With r²SCANh, we obtain for Ag2 Ca2 La1 Te6 Y1 (C2/m, monoclinic) a calculated band gap of 1.7 eV.

Calculations on BaSn2O3 (C2/c) with MACE-MPA-0 (machine-learned potential) yield a lowest optical phonon at the zone centre (negative if imaginary) of 22.70 cm⁻¹.

With DD-RSH-CAM+SOC, we obtain for a neutral Cd-on-Zn antisite (site 1 of 3) in Cd2HgZn3S6 (Pm) (24-atom cell) a calculated widest gap near the Fermi level of 2.445 eV and a calculated gap between filled and empty levels of 2.445 eV.

With HSE06@PBE, we obtain for the (100) face of As2 Ga5 P3 (C2, monoclinic) (4.4 Å thick) an electron affinity of 4.5 eV.

Calculations on substitutional Na on the Sr site (Na_Sr) in O4 Sn1 Sr2 (P4_2/ncm, tetragonal) (sublattice concentration 1/8) with r²SCAN+rVV10 yield a net spin moment of the cell of 1 μB and a largest spin moment on one atom of 0.220 μB.

Calculations on the (001) face of As2 Ge1 Ni5 (Immm, orthorhombic) (16.8 Å thick) with DFT-LDA yield a density of states within about 0.2 eV of the Fermi level of 0.621 states/eV per atom.

Calculations on Br1 Cs1 O3 U1 (P2_1/m, monoclinic) with DFT (PBEsol) yield a formation energy of -2.7 eV per atom.

With SCAN, we obtain for Sn substituting for Y in delafossite YCuO2 (R-3m) (1 in 7) a net spin moment of the cell of 1 μB and a largest spin moment on one atom of 0.287 μB.

With DFT (PBEsol), we obtain for the (110) face of Hf1 O6 V2 (C2/m, monoclinic) (12.9 Å thick) a surface energy of 0.9 J/m².

With DFT (r2SCAN), we obtain for Al1 La6 Sb2 (P-62m, hexagonal) a lattice constant a of 8.610 Å, a lattice constant c of 4.575 Å, a density of 6.241 g/cm³, a mean distance to the nearest neighbour of 3.264 Å and a shortest distance between two atoms of 3.117 Å.

With DFT (PBEsol), we obtain for the (001) face of Bi4 S1 Y5 (I4/m, tetragonal) (12.3 Å thick) a surface energy of 0.5 J/m².

With LAK, we obtain for Ga1 Nb3 Ru4 (R-3m, rhombohedral) a formation energy of -0.4 eV per atom.